* ordered Mo0.5W0.5ReS2Te2 (space group Cm, #8): HSE06+D3(BJ) density of states within about 0.4 eV of the Fermi energy 0.127 states/eV per atom, formation energy referenced to the Cm phases of MoReS2Te2 and WReS2Te2 1.063 meV/atom
* TiAl2 (space group P63/mmc): HSE12s density of states within about 0.4 eV of the Fermi energy 0.288 states/eV per atom
* SnAlTi6 (space group P-3m1, #164): DFT-r2SCAN density of states within about 0.4 eV of the Fermi energy 0.972 states/eV per atom
* AlB2-type yttrium diboride (space group P6/mmm, #191), Y-site Ba (Ba_Y), site fraction 1/8: DFT-HSE06 density of states within about 0.4 eV of the Fermi energy 0.278 states/eV per atom
* Pd3Fe (space group I4/mmm, #139), neutral Pd vacancy (V_Pd) (site 1 of 2), 32-atom supercell: DFT-PBEsol density of states within about 0.4 eV of the Fermi energy 0.881 states/eV per atom, spin polarization P close to the Fermi level -32.80 %, net spin magnetization integrated over the cell 32.1 μ_B, largest single-site spin moment (m_max) 3.320 μ_B
* Al6CoRh3Ru2 (space group I4/mmm, #139), neutral Rh vacancy (V_Rh) (8-fold site), 24-atom supercell: r²SCAN+rVV10 density of states within about 0.4 eV of the Fermi energy 0.299 states/eV per atom
* AlBaP2O8 (space group P-3m1, #164), neutral H interstitial (H_i), 36-atom supercell: DFT-r2SCAN density of states within about 0.4 eV of the Fermi energy 0.415 states/eV per atom
* ordered Ta0.5Nb0.5C (space group P-3m1, #164): DFT-r2SCAN density of states within about 0.4 eV of the Fermi energy 0.407 states/eV per atom
* Zn8Pd (space group I4/mmm, #139), neutral H interstitial (H_i), 27-atom supercell: GAM density of states within about 0.4 eV of the Fermi energy 0.244 states/eV per atom
* Sc3Si (space group Pnma, #62), neutral Sc vacancy (V_Sc) (12-fold site), 32-atom supercell: DFT-PBEsol density of states within about 0.4 eV of the Fermi energy 1.312 states/eV per atom
* Sn2AlNb5 (space group I4/mcm, #140): r²SCAN+SOC density of states within about 0.4 eV of the Fermi energy 0.591 states/eV per atom
* In2AgSr (space group Cmcm, #63), neutral In vacancy (V_In), 32-atom supercell: optPBE-vdW density of states within about 0.4 eV of the Fermi energy 0.437 states/eV per atom
* ZrTiTe2Se2 (space group P2/m): r²SCAN+D3(BJ) density of states within about 0.4 eV of the Fermi energy 0.337 states/eV per atom
* Sn2TiWS8 (space group C2/m, #12): DFT-r2SCAN density of states within about 0.4 eV of the Fermi energy 0.390 states/eV per atom
* TiZr2Ge2 (space group P4/mbm, #127): DFT-PBEsol density of states within about 0.4 eV of the Fermi energy 0.841 states/eV per atom
* AlZn3Ca (space group I4mm, #107), Zn-site Ni (Ni_Zn) (4-fold site), site fraction 1/15: r²SCAN+rVV10 density of states within about 0.4 eV of the Fermi energy 0.415 states/eV per atom
* AlGa2La4 (space group R-3m, #166), Ga-site Tl (Tl_Ga), site fraction 1/8: DFT-HSE06 density of states within about 0.4 eV of the Fermi energy 0.746 states/eV per atom
* Sc6SbSe5 (space group C2/m, #12): DFT-r2SCAN density of states within about 0.4 eV of the Fermi energy 0.573 states/eV per atom
* SnZnTi2 (space group P4/mmm, #123), Sn-site Al (Al_Sn), site fraction 1/8: DFT-HSE06 density of states within about 0.4 eV of the Fermi energy 0.515 states/eV per atom
* Ta4Nb2Si2C7P (space group P3m1), far pair: HISS density of states within about 0.4 eV of the Fermi energy 0.339 states/eV per atom
* AlB2-type hafnium diboride (space group P6/mmm, #191), Hf-site Ir (Ir_Hf), site fraction 1/8: DFT-PBEsol density of states within about 0.4 eV of the Fermi energy 0.202 states/eV per atom
* BaPtN (space group P42/mmc), Au substituting for Pt, 1 in 8: SCAN density of states within about 0.4 eV of the Fermi energy 0.324 states/eV per atom
* Sn2RhLa (space group C2/m, #12), La-site Sr (Sr_La) (14-fold site), site fraction 1/8: DFT-HSE06 density of states within about 0.4 eV of the Fermi energy 0.361 states/eV per atom
* ZrTa4C5 (space group I4/mmm), neutral Ta vacancy (site 1 of 2), 50-atom cell: DFT-HSE06 density of states within about 0.4 eV of the Fermi energy 0.217 states/eV per atom